According to HSE06, the (010) face of monoclinic Pb₄O₂SBr₂ (C2/m) (8.1 Å film) has a surface energy σ of 0.3 J m-2.
According to MACE-MPA-0 (machine-learned potential), the (100) face of tetragonal Sc₂AgGa₂ (P4/mbm) (13.4 Å film) has a surface energy σ of 1.4 J m-2.